First-principles data

Calculations on the Heusler HoPd2Sn (311) surface with DFT-r2SCAN yield a surface energy per unit area of 1.33 J m⁻².
Calculations on the (001) surface of Ni4Be2Zn2Si (I4mm) with DFT-r2SCAN yield a surface energy per unit area of 1.41 J m⁻².